Simulation summary

Within PET-MAD-S 1.6 (machine-learned potential), AgZn in P4/mmm, tetragonal (remark: without LO-TO splitting) is found to have a highest optical phonon frequency at Γ of 153 cm-1.

Within GGA-PBEsol, CoNiCuAl3 in Cmcm, orthorhombic (remark: without LO-TO splitting) is found to have a highest optical phonon frequency at Γ of 408 cm-1.